Computed values

- W3O6(BO3)2 (P31m): DFT (r2SCAN) ρ$_{calc}$ 5.24 g/cm^3, energy above the convex hull of competing phases 43 meV per atom, cohesive energy per atom 6.48 eV/atom
- Li$_{2}$PtP (#166): DFT (r2SCAN) ρ$_{calc}$ 6.81 g/cm^3, energy above the convex hull of competing phases -26 meV per atom, DOS(E$_{F}$) 0.29 per eV per atom
- CsTh$_{2}$Te$_{6}$ (#71): vdW-DF-cx ρ$_{calc}$ 6.78 g/cm^3, energy above the convex hull of competing phases -45 meV per atom, DOS(E$_{F}$) 0.10 per eV per atom
- CeCd$_{2}$O$_{2}$F$_{4}$ (#164): r²SCAN+rVV10 ρ$_{calc}$ 6.37 g/cm^3, cohesive energy per atom 4.61 eV/atom